DFT results

a-SiO2 terminated by OH at an areal density of 4.1 nm⁻², band of the bend of SiH bonded to two Cl and O (mixed with the skeletal bend at SiH bonded to two Cl and O; the higher in wavenumber of 2 such; one mode per cell) at the reacting site after the step O-H* + SiHCl3 → O-SiHCl2* + HCl, 1.5 nm² per periodic cell by r²SCAN+rVV10 (remark: one small patch, and a learned potential made the glass; the product may have lower forms) → share of the named motion in the band 59 %
reduced-density amorphous InGaZnO4 (ρ = 5.53 g cm⁻³), O atom (bonded to 2 Ga and 1 Zn; 2.57 Å from the defect) at an O vacancy holding one H (charge -1; as H on metal; the missing O was bonded to 1 Ga and 2 Zn; nearest metals Ga at 1.8 Å, Zn at 2.1 Å, Zn at 2.6 Å, In at 2.9 Å and Ga at 3.1 Å) by r²SCAN (remark: such values missed their lab check; a learned potential made the glass; the structure isn't a minimum in HSE06; it may ionize in a larger cell; metals trap two of the electrons, and in HSE06 such forms are almost never as stable as charge +1; includes a lasting rearrangement of the glass) → quadrupole coupling C_Q of ¹⁷O 4.26 MHz, field-gradient asymmetry η 0.86
reaction Ru(dmbd)(CO)3* → Ru(CH3C(CH)C(CH2)CH3)(CO)3* + H* on Ru(0001) precovered with 7.5 H per nm², 1.59 nm² cell, dmbd: 2,3-dimethylbutadiene by RPBE//rev-vdW-DF2 (remark: DFT didn't follow the whole path) → energy of the transition state relative to the gas-phase reactant 0.19 eV, energy of the transition state less that on the clean surface, both relative to the gas 0.54 eV
(NH2 + H)/Si(100)-(2×1) (one pair per dimer, all NH2 on one side of the row), Hf atom (in Cl3Hf; bonded to 3 Cl, and to 2 N of the surface) of the adsorbed product of the step N-H* + HfCl4 → N-HfCl3* + HCl, at a coverage of 0.85/nm² by r²SCAN on r²SCAN+rVV10 geometries (remark: the product may have lower forms) → Bader charge of Hf (ground state) 2.37 e
m-hafnium oxide, complex of N at the O position and Al at the Hf position, charge +3, spin 1/2, on the O site with 3 Hf at a mean 2.08 Å, about C1 symmetry, nucleus: Hf with 7 O at 2.02 to 2.38 Å, 3.36 Å from the atom with the most spin by PBEsol on HSE06 geometries (remark: the isotropic part lacks core polarization) → isotropic ¹⁷⁷Hf hyperfine coupling a 8.16 MHz, axial ¹⁷⁷Hf hyperfine coupling b (A∥ = a + 2b) 1.01 MHz